Calculated properties

With r2SCAN+rVV10, we obtain for F5O2Rh (No. 12) a volume of 13 Å³/atom.